DFT results

With MACE-MPA-0 (machine-learned potential), we obtain for AgGaHg$_{2}$O$_{4}$ (P2/m) a minimum optical phonon frequency ω$_{min}$ at the Γ point (imaginary modes negative) of 49.94 cm⁻¹.